DFT results

r2SCAN predicts that Si-site As at a perfect (undissociated) screw dislocation in cubic Si (#227) (Burgers vector 1/2⟨110⟩, line along ⟨110⟩, core structure: glide set, reconstructed with a double period, one defect per 15.4 Å of line) (remark: not checked against measurements) has a (+1/0) transition level above the bulk valence band maximum for the defect at the dislocation core of 0.42 eV.
HSE06 on r²SCAN geometries gives Te on Sb's site at the Sb core of the 30° Shockley partial in AlSb (F-43m) (Burgers vector 1/6⟨112⟩, line along ⟨110⟩, glide plane (111), core structure: glide set, with its core atoms paired along the line, one defect per 17.5 Å of line) (remark: not checked against measurements; includes the potential of a charged line, which depends on the cell) a (+1/-1) transition level above the bulk valence band maximum for the defect at the dislocation core of 0.45 eV.
r2SCAN gives Ga_Si substitutional defect at a 90° Shockley partial with Si core in cubic SiC (#216) (Burgers vector 1/6⟨112⟩, line along ⟨110⟩, glide plane (111), core structure: glide set, with the double-period reconstruction, one defect per 12.3 Å of line) (remark: not checked against measurements) a (+1/0) transition level above the bulk valence band maximum for the defect at the dislocation core of 1.01 eV, a (0/-1) transition level above the bulk valence band maximum for the defect at the dislocation core of 1.01 eV and a Fermi level above the bulk VBM at which the defect in the bulk changes between charge states 0 and -1 of 0.17 eV.
r2SCAN predicts that substitutional Si on the Ga site at the P-core 30° Shockley partial in cubic GaP (#216) (Burgers vector 1/6⟨112⟩, line along ⟨110⟩, glide plane (111), core structure: glide set, with its core atoms paired along the line, one defect per 15.4 Å of line) (remark: not checked against measurements; includes the potential of a charged line, which depends on the cell) has a (+1/-1) transition level above the bulk valence band maximum for the defect at the dislocation core of 0.70 eV.
r2SCAN gives Ge substituting for C at the interstitial-type Frank partial in cubic C (#227) (Burgers vector 1/3⟨111⟩, line along ⟨110⟩, fault plane (111), core structure: 5/7 ring, with every atom fourfold, one defect per 10.1 Å of line) (remark: not checked against measurements) a (0/-1) transition level above the bulk valence band maximum for the defect at the dislocation core of 3.12 eV.
r2SCAN gives interstitial Li at the threading edge (a-type) dislocation in GaN (P63mc) (Burgers vector 1/3⟨11-20⟩, line along [0001], glide plane (1-100), core structure: 8 ring, one defect per 10.4 Å of line) (remark: not checked against measurements) a (+1/0) transition level above the bulk valence band maximum for the defect at the dislocation core of 1.58 eV and a (0/-1) transition level above the bulk valence band maximum for the defect at the dislocation core of 1.66 eV.
r2SCAN gives V_Ga at the Sb core of the 30° Shockley partial dislocation in cubic GaSb (#216) (Burgers vector 1/6⟨112⟩, line along ⟨110⟩, glide plane (111), core structure: glide set, with its core atoms paired along the line, one defect per 17.3 Å of line) (remark: not checked against measurements) a Fermi level above the bulk VBM at which the defect in the bulk changes between charge states 0 and -1 of 0.06 eV, a Fermi level above the bulk VBM at which the defect in the bulk changes between charge states -1 and -2 of 0.15 eV and a Fermi level above the bulk VBM at which the defect in the bulk changes between charge states -2 and -3 of 0.28 eV.
r2SCAN predicts that Mg_In substitutional defect at a 90° Shockley partial with In core in cubic InP (#216) (Burgers vector 1/6⟨112⟩, line along ⟨110⟩, glide plane (111), core structure: glide set, with the double-period reconstruction, one defect per 16.7 Å of line) (remark: not checked against measurements; includes the potential of a charged line, which depends on the cell) has a (+1/-1) transition level above the bulk valence band maximum for the defect at the dislocation core of 0.83 eV.
r2SCAN gives As substituting for Ga at the As core of a pure-edge Lomer dislocation in cubic GaAs (#216) (Burgers vector 1/2⟨110⟩, line along ⟨110⟩, glide plane (001), core structure: 5/7 ring, one defect per 16.0 Å of line) (remark: not checked against measurements; the crystal between the cell's cores is strongly sheared) a Fermi level above the bulk VBM at which the defect in the bulk changes between charge states +2 and +1 of 0.22 eV and a Fermi level above the bulk VBM at which the defect in the bulk changes between charge states +1 and 0 of 0.61 eV.
r2SCAN predicts that interstitial Zn at the Al core of the 30° Shockley partial in AlAs (F-43m) (Burgers vector 1/6⟨112⟩, line along ⟨110⟩, glide plane (111), core structure: glide set, with its core atoms paired along the line, one defect per 16.1 Å of line) (remark: not checked against measurements; includes the potential of a charged line, which depends on the cell) has a (+2/+1) transition level above the bulk valence band maximum for the defect at the dislocation core of 1.07 eV and a (+1/0) transition level above the bulk valence band maximum for the defect at the dislocation core of 1.23 eV.